{"compound": "hexagonal lead selenide (PbSe)", "space_group": "P6_3/mmc", "system": "(10-10) surface, 7.3 Å thin film", "method": "HSE12+SOC", "remark": "doubtful: it includes the strain energy of another functional's geometry", "surface formation energy [J/m^2]": 0.18}
{"compound": "monoclinic AsSe5Y6", "space_group": "C2/m", "method": "DFT-r2SCAN", "shortest interatomic distance [angstrom]": 2.808}